Computed values

r²SCAN+rVV10 run on a single Co adatom on Ru(0001) under 3% of biaxial tension (remark: not checked against measurements; the program warned about an electronic state) finished: minimum activation energy for surface diffusion by hopping = 0.258 eV
r²SCAN+rVV10 run on single Ir adatom on the Cu(100) surface (remark: this method missed its lab check on barriers) finished: minimum activation energy for surface diffusion by hopping = 1.122 eV, E_a for exchange with a surface atom = 0.699 eV
r²SCAN+rVV10 run on a single Ru adatom on Ta(110) with Sn in a quarter of its top layer (remark: not checked against measurements; probably depends on the cell's size; the added element's arrangement is assumed) finished: minimum activation energy for surface diffusion by hopping = 1.543 eV
RPBE run on a single O adatom on Pd(111) (remark: the same calculation in r2SCAN+rVV10 missed its lab check on barriers; the slab's magnetism may be an artefact) finished: minimum activation energy for surface diffusion by hopping = 0.486 eV